Simulation summary

monoclinic InGaO3 [No. 12]
functional: GGA-PBEsol
calculated minimum direct band gap: 1.642 eV
expt.: band gap 3.3 eV (β-Ga2O3 type, approximate)

rhombohedral bismuth aluminum sulfide (BiAlS3) [No. 161], external pressure of 1 GPa
functional: optB88-vdW
V/N: 21.8 Å³/atom

tetragonal lead tin titanium oxide (Pb2SnTiO6) [No. 123]
functional: GGA-PBE
calculated band-gap energy: 1.85 eV

hexagonal TaSTe [No. 187]
functional: PBE+D3(BJ)
cell length a: 3.374 Å
c lattice constant: 13.05 Å
mass density: 8.792 g/cm³
average nearest-neighbor distance: 2.639 Å